Task: estimate the r²SCANh result for arsenic on the tellurium site (AsTe) (site 2 of 2) in Ba4SeTe3 in Pmmm (substituted fraction x = 1/12).
Answer: calculated max. energy gap near EF 1.117 eV, calculated occupied-unoccupied gap 0.957 eV, total magnetic moment per cell 1 Bohr magnetons and maximum local spin moment 0.667 Bohr magnetons